First-principles data

r2SCAN+rVV10 gives PrThAsTe (space group R3m) an energy of formation of -1.63 eV per atom.
r2SCAN+U gives CuNiF6 (space group P-1) a computed band gap once filled with Li of 1.15 eV.
r2SCAN+rVV10 predicts that BeCN2 (space group P63mc) has a computed least direct gap of 3.90 eV.
PBE gives CsErCdTe3 (space group Cmcm) (remark: 4f levels left out) a computed band gap of 1.56 eV.
PBE predicts that ErIr2Si (space group Pnma) has a shear modulus of 68.9 GPa and a Young's modulus of 184 GPa.
PBE gives Ba3Sc4O9 (space group R-3) a volume of 14.7 Å³ per atom.
r2SCAN gives Th2(CN2)N2 (space group P-1) (no spin) a density of 8.23 g/cm³ and a cohesive energy of 6.95 eV/atom.
r2SCAN predicts that MnFeNiH3 (space group Cmmm) has an energy of formation of -0.01 eV per atom.